| Crystal | Space group | Method | Enthalpy of formation [eV per atom] |
|---|---|---|---|
| Cl1 O4 Ta1 | Cc, No. 9 | r²SCAN+rVV10 | -1.6 |